DFT results

At the DFT-r2SCAN level, Y₂PdCuGa₄ (space group Amm2) shows a bulk modulus K of 101 GPa.

At the DFT-r2SCAN level, Sc₈Ge₃BiTe₄ (space group R3̄m) shows a DOS(E_F) (with SOC) of 0.22 per eV per atom.

At the DFT-r2SCAN level, Ag2InS3 (space group Fdd2) shows a D(E_F) of 0.48 per eV per atom.

According to DFT-r2SCAN, Ni2SnAs (space group Pmmn) has a wavelength of the reflectance dip of 440 nm and a reflectance at the dip of 43 %.